Calculated properties

| compound | space group | expt. | method | remark | formation energy [eV/atom] |
|---|---|---|---|---|---|
| Au2Cl3 | #167 | - | LDA | - | -0.17 |
| Ca2PbP2 | P-4m2 | - | LDA | - | -0.72 |
| ZrSi3C4 | #156 | - | LDA | doubtful: it includes the strain energy of another functional's geometry | -0.07 |
| Ta5VN6 | #189 | - | optB86b-vdW | doubtful: it includes the strain energy of another functional's geometry | -1.34 |
| HfMoSi | Pnma | - | r2SCAN | doubtful: it includes the strain energy of another functional's geometry | -0.74 |
| Co2Al9 | #14 | formation enthalpy -79.2 kcal/mol, or -0.312 eV/atom (298 K) | PBE | - | -0.33 |
| BTaC2 | #186 | - | r2SCAN+rVV10 | - | 0.45 |
| BiSbTe3 | #12 | - | PBE | doubtful: it includes the strain energy of another functional's geometry | -0.17 |
| ordered KTa0.5Nb0.5O3 | #225 | - | LAK | doubtful: it includes the strain energy of another functional's geometry | -2.88 |
| PbSrHfSnO6 | P4/mmm | - | SevenNet-0 (machine-learned potential) | - | -2.41 |
| Co3Pd2Ni3 | #6 | - | PBE | - | 0.08 |
| RbSn2AsBr2 | P-6m2 | - | PBEsol | - | -0.77 |
| PdAu | #227 | - | MACE-MPA-0 (machine-learned potential) | - | -0.06 |
| Hf2ZrMoO8 | #38 | - | LDA | doubtful: it includes the strain energy of another functional's geometry | -3.35 |
| ordered Cd0.25Zn0.75O | #8 | - | PBE | - | -1.30 |
| ordered Mg0.5Zn0.5O | #156 | - | PBE | - | -2.02 |
| vacancy-ordered double perovskite Cs2PtI6 | - | - | PBE | - | -0.97 |
| K3NaTe2O8 | P-3m1 | - | r2SCAN | - | -1.51 |
| WSTe | #186 | - | PBE | doubtful: it includes the strain energy of another functional's geometry | -0.35 |
| rock-salt SrS | Fm-3m | formation enthalpy -452.6 kJ/mol (298 K) | PBEsol | - | -2.21 |
| CdHg5Te6 | #5 | - | PBE | - | -0.15 |
| InGa2As2Sb | #44 | - | PET-OMat-S (machine-learned potential) | - | -0.21 |
| WV3O8 | #65 | - | PBE | - | -2.28 |
| MgZnHF3 | #63 | - | SevenNet-0 (machine-learned potential) | - | -2.08 |